DFT results

r2SCAN+rVV10//rev-vdW-DF2 run on the reaction SiH2I2* → SiHI2* + H* on Si-terminated tetragonal WSi2(112) precovered with 14.5 F per nm², 1.24 nm² cell (remark: the same calculation in rev-vdW-DF2 missed its lab check on clean surfaces' barriers; the surface itself rearranges; the layer rearranges into a lower form than its reference; the layer has a lower arrangement that the search missed; counts from the reactant's rearranged layer; may include a further rebuilding of the surface; only an estimate, as no saddle converged) finished: activation barrier from the adsorbed reactant = 1.70 eV
RPBE//rev-vdW-DF2 run on bond-breaking step RhCl₃* → RhCl₂* + Cl* on oxygen-precovered rhodium (111), 9.9 O nm⁻², A = 1.01 nm² (remark: the layer rearranges into a higher form than its reference, and a lower one may exist; the search may have missed a lower arrangement of the layer) finished: activation barrier from the adsorbed reactant = 0.65 eV, reverse activation barrier from the separately adsorbed products = 0.13 eV, energy of the transition state relative to the gas-phase reactant = 0.11 eV
RPBE//rev-vdW-DF2 run on CH₃CHCH₂* → CH₂CHCH₂* + H* step on the (101) face of Al/Cu-terminated θ-CuAl₂ (remark: the reactant is unbound in this method, so this means little) finished: activation barrier from the adsorbed reactant = 0.59 eV
r2SCAN+rVV10//rev-vdW-DF2 run on CHOH* dissociation into CH* and OH* on the Al/Ru-terminated RuAl(110) surface (remark: the same calculation in rev-vdW-DF2 missed its lab check; the slab's lower magnetic state isn't used) finished: activation barrier from the adsorbed reactant = 0.03 eV
optB88-vdW//rev-vdW-DF2 run on Al(CH₃CH(CH₂)CH₃)(Cp)(ads) → Al(Cp)(ads) + CH₃CH(CH₂)CH₃(ads) on NiAl(100) (Al termination) (remark: the same calculation in rev-vdW-DF2 missed its lab check; an adsorbate's ring lies on the surface, and has nearly left its metal) finished: activation barrier from the adsorbed reactant = 0.67 eV
rev-vdW-DF2 run on scission of CH₃OH* into CH₃* and OH* on Al-terminated ZrAl₃ (110) in the D0₂₃ (ZrAl3-type) structure (remark: this method missed its lab check; a lower path, on which other bonds change too, may exist) finished: activation barrier from the adsorbed reactant = 1.26 eV, energy of the transition state relative to the gas-phase reactant = 0.47 eV
RPBE//rev-vdW-DF2 run on reaction SiH3CH3* → CH3* + SiH3* on Si-terminated IrSi(011) (axes b < a < c) precovered with 4.4 PF3 per nm², A = 1.57 nm² (remark: the reactant is unbound in this method, so this means little) finished: activation barrier from the adsorbed reactant = 2.90 eV
optB88-vdW//rev-vdW-DF2 run on the reaction SiHCl3* → SiHCl2* + Cl* on Ni/Si-terminated NiSi(111) precovered with 0.6 iPr-dad per nm², 1.54 nm² cell, iPr-dad: 1,4-diisopropyl-1,4-diazabutadiene (remark: the same calculation in rev-vdW-DF2 missed its lab check on clean surfaces' barriers; the path may rise further; only an estimate, as no saddle converged) finished: activation barrier from the adsorbed reactant = 0.37 eV, reverse activation barrier from the separately adsorbed products = 1.86 eV
r2SCAN+rVV10//rev-vdW-DF2 run on HCHO* → CH₂* + O* on Ru(0001) precovered with 11.8 O/nm², A = 1.02 nm² (remark: the same calculation in rev-vdW-DF2 missed its lab check on clean surfaces' barriers; the barrier may be too high, as the path starts above the reactants' lowest state; the layer rearranges into a higher form than its reference, and a lower one may exist) finished: activation barrier from the adsorbed reactant = 1.32 eV, reverse activation barrier from the separately adsorbed products = 1.36 eV, energy of the transition state relative to the gas-phase reactant = 0.54 eV, energy of the transition state less that on the clean surface, both relative to the gas = 1.26 eV
RPBE//rev-vdW-DF2 run on reaction Rh(CH2CHCH2)(CO)* → Rh(CH2CHCH2)* + CO* on Si-terminated MnP-type RhSi(011) (axes b < a < c) precovered with 6.3 Cl per nm², A = 1.58 nm² (remark: the barrier may be far too high, as the path may not begin at the reactant's lowest pose) finished: activation barrier from the adsorbed reactant = 0.98 eV, reverse activation barrier from the separately adsorbed products = 1.21 eV
r2SCAN+rVV10//rev-vdW-DF2 run on the reaction SiH2I2* → SiH2I* + I* on Si-terminated CoSi2(111) precovered with 1.3 iPr-amd per nm², 1.49 nm² cell, iPr-amd: N,N'-diisopropylacetamidinate (remark: the same calculation in rev-vdW-DF2 missed its lab check on clean surfaces' barriers) finished: activation barrier from the adsorbed reactant = 0.22 eV, reverse activation barrier from the separately adsorbed products = 2.00 eV, energy of the transition state relative to the gas-phase reactant = -0.31 eV
rev-vdW-DF2 run on reaction Ir(MeCp)(cod)* → Ir(MeCp)* + cod* on Ir(111) precovered with 5.6 CO per nm², 1.61 nm² cell, cod: 1,5-cyclooctadiene (remark: this method missed its lab check on clean surfaces' barriers; a lower path, on which other bonds change too, may exist; DFT didn't follow the whole path) finished: activation barrier from the adsorbed reactant = 1.98 eV, energy of the transition state relative to the gas-phase reactant = 0.87 eV
r2SCAN+rVV10//rev-vdW-DF2 run on elementary step *CNH₂ → *CNH + *H on tetragonal-phase MoSi₂(110) with mixed Mo/Si termination (remark: the same calculation in rev-vdW-DF2 missed its lab check) finished: activation barrier from the adsorbed reactant = 1.46 eV
r2SCAN+rVV10//rev-vdW-DF2 run on SiH₂I₂(ads) → SiH₂I(ads) + I(ads) on iPr-dad-precovered (0.6 nm⁻²) Co/Si-terminated CoSi(100), 1.56 nm² cell, iPr-dad: 1,4-diisopropyl-1,4-diazabutadiene (remark: the same calculation in rev-vdW-DF2 missed its lab check on clean surfaces' barriers; an adsorbed state may be short-lived; it may split as it lands; the slab's lower magnetic state isn't used) finished: activation barrier from the adsorbed reactant = 0.12 eV
RPBE//rev-vdW-DF2 run on HCl* → Cl* + H* on Al₃Ta(110), Al termination, C precoverage 9.3 nm⁻², A = 1.4 nm² (remark: the surface itself rearranges; an adsorbed state may be short-lived; the layer has a lower arrangement that the search missed; the barrier may be far too high, as the path may not begin at the reactant's lowest pose; the layer rearranges into a higher form than its reference, and a lower one may exist; the search may have missed a lower arrangement of the layer; may include a further rebuilding of the surface) finished: activation barrier from the adsorbed reactant = 0.51 eV
r2SCAN+rVV10//rev-vdW-DF2 run on Pt(CH₂CHCH₂)₂* → Pt(CH₂CHCH₂)(CH₂CHCH)* + H* on Si-terminated PtSi(011) (b < a < c) with 15.8 Si nm⁻² preadsorbed, A = 1.58 nm² (remark: the same calculation in rev-vdW-DF2 missed its lab check on clean surfaces' barriers; the surface itself rearranges; the layer rearranges into a higher form than its reference, and a lower one may exist; the search may have missed a lower arrangement of the layer) finished: activation barrier from the adsorbed reactant = 1.47 eV, energy of the transition state relative to the gas-phase reactant = -1.81 eV
RPBE//rev-vdW-DF2 run on CH₃OH* → CH₃* + OH* on CH₂CHCH₂-precovered Mo(110) (2.7 CH₂CHCH₂/nm²), A = 1.12 nm² (remark: only an estimate, as no saddle converged) finished: activation barrier from the adsorbed reactant = 0.90 eV, reverse activation barrier from the separately adsorbed products = 2.27 eV, energy of the transition state less that on the clean surface, both relative to the gas = -0.05 eV